Q: What does r2SCAN meta-GGA give for HoAl3SiC4 (space group P3m1)?
A: The density is 4.98 g/cm³ and the energy above competing phases is 81 meV/atom.

Q: What does r2SCAN+rVV10 give for K2PtTe (space group Cmcm)?
A: The density is 5.61 g/cm³, the energy above competing phases is 170 meV/atom and the cohesive energy is 3.35 eV/atom.